Simulation summary

Compound, Space group, Method, Shear modulus [GPa], Young's modulus [GPa]
Sc8OsPt2, "C2/m, #12", r2SCAN, 28, 77
FeAl2S4, P-3m1, r2SCAN+rVV10, 23, 60
Zn4Te3S, Pmn21, r2SCAN, 27, 70
Hf2SiN, P63/mmc, r2SCAN, 100, 255
Ba2Mg2CuP3, "P63/mmc, #194", r2SCAN+rVV10, 41, 100
Zr5Te6, "P-3m1, #164", PBEsol, 48, 120
Pd2GaTe, "P21/c, #14", r2SCAN+rVV10, 33, 89
SrSb3, "C2/m, #12", r2SCAN, 17, 43
Zr4CuO2, "Cmcm, #63", r2SCAN, 80, 209
Fe2Co3Ga, "P-3m1, #164", r2SCAN, 112, 284
Tl2CdGeTe4, "I-42m, #121", r2SCAN, 11, 29
Ba3Al2Ge3, "P-62m, #189", r2SCAN, 22, 55
Zr2PSe2, R-3m, r2SCAN+rVV10, 32, 79
Ag2MgSiTe4, I-42m, r2SCAN, 14, 39
MgCd2Se3, "Imm2, #44", r2SCAN+rVV10, 15, 42
Sc2GaSn3, "I41/amd, #141", r2SCAN, 46, 113
Ag3InGa2Se6, "I-4, #82", r2SCAN+rVV10, 14, 38
NiAs-type MnSe, -, r2SCAN, 33, 86
KReO4, "I41/a, #88", r2SCAN+rVV10, 16, 40
Mn7Pd9, I4/mmm, r2SCAN, 67, 174
Y4ZnS2, "Cmcm, #63", r2SCAN, 37, 96
YCrO3, "Pnma, #62", r2SCAN, 106, 271
Ca3Si2P4, "P21/c, #14", r2SCAN+rVV10, 46, 112
Fe2Ni9Sb, "P-3m1, #164", r2SCAN, 90, 234
LiNi4O5, I4/m, r2SCAN, 97, 248
YS2, P21/c, r2SCAN, 48, 120
Cr5(PO4)4, "P-1, #2", r2SCAN+U, 48, 122
NiPd2Te2, "Ibam, #72", r2SCAN, 27, 74
Ti4NbN4, "I4/m, #87", r2SCAN, 154, 388
BaZnOSe, "Cmcm, #63", r2SCAN, 35, 88
WC-type ZrSe, "P-6m2, #187", r2SCAN, 78, 193
GaZrSe, "P4/nmm, #129", r2SCAN, 42, 111